First-principles data

We ran rev-vdW-DF2 on the band of the rock of GeH3 bonded to Si (2 modes per cell) at the reacting site after the step GeH4(g) → GeH3* + H* (at an adatom and the nearest rest atom (bare Si and bare Si)) on clean Si(111)-2×2 with adatoms (supercell cross-section 1.5 nm²) (remark: not checked against measurements; the product may have lower forms) and found that its infrared intensity per cell for polarization perpendicular to the surface is 0.0 km/mol.
We ran DFT-PBEsol on the band of the antisymmetric N-H stretch of weakly hydrogen-bonded NH2 bonded to Al (6 modes per cell) at the reacting site before the step N-H* + MoO2Cl2 → N-MoO2Cl* + HCl on AlN(10-10), with one NH2 on each top Al and one H on each top N (0.9 nm² cell) (remark: not checked against measurements) and found that its infrared intensity per cell for polarization perpendicular to the surface is 4.6 km/mol.
We ran r2SCAN+rVV10 on the band of the O-H stretch of hydrogen-bonded OH bonded to two Hf (one mode per cell) at the reacting site before the step O-H* + SiMe2(NMe2)2 → O-SiMe2(NMe2)* + HNMe2 on hydroxylated m-HfO$_{2}$($\bar{1}$11) (2.3 terminal OH and 2.3 μ-OH per nm²) (supercell cross-section 1.3 nm²) (remark: not checked against measurements) and found that its infrared intensity per cell for polarization perpendicular to the surface is 38 km/mol.
When the band of the rock of CH3 bonded to C (mixed with the rock of CH3 bonded to N; C-C stretch of CH3 bonded to C; the highest in wavenumber of 3 such; 2 modes per cell) at the reacting site after the step N-H* + Hf(NEtMe)4 → N-Hf(NEtMe)3* + HNEtMe on (0001) face of beta-Si$_{3}$N$_{4}$ carrying 6.0 NH$_{2}$ sites and 6.0 NH sites per nm² (supercell cross-section 1.5 nm²) is calculated with DFT-PBEsol (remark: not checked against measurements; the product may have lower forms; rough, from few k-points), the absolute IR intensity A per cell (E ∥ surface, both directions summed) is 20 km/mol.